crystal & case & method & remark & result \\
\hline
model SiOCH: methylated a-SiO$_{2}$, 2.8 Si-CH$_{3}$ nm⁻², 1.4 OH nm⁻² & reaction O-H* + Si(OH)(OtBu)3 → O-Si(OtBu)3* + H2O (Si(OH)(OtBu)3 = tris(tert-butoxy)(hydroxy)silane), at a gas pressure of 10 Pa, in a 1.45 nm² simulation cell & transition-state theory on optB88-vdW//r²SCAN+rVV10 & r2SCAN+rVV10 missed its lab check on sticking probabilities; one patch of a glass that a learned potential made; the slab may have a lower form; with estimated vibrations & log10 k$_{fwd}$ (k$_{fwd}$ in s⁻¹, adsorbed reactant) at 250 °C -3.2 \\
F adatom defect on a suspended 1T-SnSe$_{2}$ monolayer & - & r²SCAN+rVV10 & a further charge may be stable & most stable charge state for E$_{F}$ at midgap 0.00 e \\